First-principles data

When cubic LaRbFr2F6 (Fm-3m) is calculated with r²SCAN shifted to the HSE06 gap, the onset of direct absorption at 10 per μm is 8.98 eV, the direct absorption at 589 nm is 0.00 per μm and the efficiency of an ideal solar cell 0.5 μm thick by direct absorption is 0.0 %.
When orthorhombic InCo4As3 (Imm2) is calculated with r²SCAN, the resistivity times mean free path along worst axis is 56.9 ×10⁻¹⁶ Ω m².